Simulation summary

WBi (P6$_{3}$/m); r²SCAN+rVV10; density 12.40 g/cm³; energy above competing phases 552 meV/atom; cohesive energy 4.92 eV/atom; states at Fermi level 0.80 per eV per atom
In3C2F (Pnma); r²SCAN; net moment 0.00 μB per atom
CrTiNb$_{2}$S$_{4}$ (P2/c); r²SCAN+rVV10; volume 15.3 Å³ per atom
CrMnAlSi$_{3}$ (Amm2); r²SCAN; shear modulus 167 GPa; Young's modulus 391 GPa
MgVCoPd$_{5}$ (P4/mmm), double counting: fixed, bands: r2scan, kelvin: 600; r²SCAN+DMFT at 600 K with a fixed double counting; magnetic ions' share of the states at the poorer edge of the gap by DMFT, taken as 0 if there is no gap or a wide band sets it 0.00 %
CaPm2TlN (P4/mmm), (110) surface; r²SCAN+rVV10; surface energy 1.25 J/m²
SrScZrN$_{3}$ (Pmmn); r²SCAN; volume 13.4 Å³ per atom
Pb$_{2}$ScOsO$_{6}$ (C2/m), transition: Néel; r²SCAN fit to orders; mean-field Néel temperature by the fit to orders 197 K; Curie-Weiss temperature by the fit to orders -515 K; magnon bandwidth by the fit to orders 61 meV; magnon speed by the fit to orders 37.3 km/s
MgZnBe$_{4}$N$_{4}$ (R3m); r²SCAN; shear modulus 130 GPa; Young's modulus 320 GPa
AgNOF$_{4}$ (P2$_{1}$/m); r²SCAN; calculated least direct gap 1.61 eV
Sr$_{10}$Mg$_{5}$WMo$_{4}$O$_{30}$ (P$\bar{1}$); HSE; calculated band gap 3.59 eV
Zr$_{2}$Mn$_{5}$Sn$_{3}$ (R3m); r²SCAN; net moment 1.66 μB per atom
Li$_{3}$NiMnGaMo$_{2}$O$_{8}$ (C222); r²SCAN+U; volume 9.8 Å³ per atom
FeSc3O6 (P-6m2); r²SCAN+U; volume 11.8 Å³ per atom
Mo$_{2}$O$_{3}$ (R$\bar{3}$c); r²SCAN+U; largest atomic moment 1.70 μB; magnetisation 0.00 T; lead of parallel spins over the best other order -203 meV per magnetic atom
Y2MgO4 (P-3m1); r²SCAN; volume 13.0 Å³ per atom